Simulation summary

cubic RhRuScY (space group F4̄3m, No. 216) by r²SCAN → reflection dip wavelength λ_dip 400 nm, dip reflectance 34 %
La2ZnAl7 (space group P4mm) by r²SCAN → reflection dip wavelength λ_dip 490 nm, dip reflectance 58 %
Ti6Ni16Ge7 (space group Fm-3m) by r²SCAN → reflection dip wavelength λ_dip 470 nm, dip reflectance 52 %
tetragonal PdSb₅Ti₁₀ (space group I422, No. 97) by r²SCAN → reflection dip wavelength λ_dip 530 nm, dip reflectance 39 %
orthorhombic GaLa₂Si₃ (space group Imm2, No. 44) by r²SCAN → reflection dip wavelength λ_dip 450 nm, dip reflectance 46 %
TaAu3 (space group P4/mmm) by r²SCAN → reflection dip wavelength λ_dip 440 nm, dip reflectance 41 %
tetragonal NNi₂Si₂Sr (space group I4/mmm, No. 139) by r²SCAN → reflection dip wavelength λ_dip 440 nm, dip reflectance 29 %
orthorhombic AsLa₄Se₃ (space group Cmmm, No. 65) by r2SCAN+rVV10 → reflection dip wavelength λ_dip 640 nm, dip reflectance 9 %